Within r²SCAN, cubic Nb₃Au(221) surface in Pm3̄n, No. 223 is found to have a workfunction of 3.9 eV.
Within phonons alone in PBEsol, at 300 K, LaIrAs in I41md is found to have an electron MFP at room temperature of 1.8 nm.